Calculated properties

r²SCAN predicts that Ag3RhF6 (space group C2/m) has a formation energy from the elements of -1.46 eV per atom.
r²SCAN gives lithium calcium germanate (space group No. 121) a formation energy from the elements of -2.45 eV per atom.